When Ge2ON2 in Cmc21, orthorhombic is calculated with r²SCAN, the electron density-of-states effective mass is 0.32 m0, the effective density of states in the conduction band at room temperature is 4.5e+18 cm^-3, the gap to the next-higher conduction band is 1.37 eV, the hole effective mass is 3.7 m0, the mh* (DOS) is 4.4 m0 and the effective density of states in the valence band at room temperature is 2.3e+20 cm^-3.
We ran r²SCAN on Co4PdSe8 in F-43m, cubic and found that its heat of formation is -0.31 eV/atom.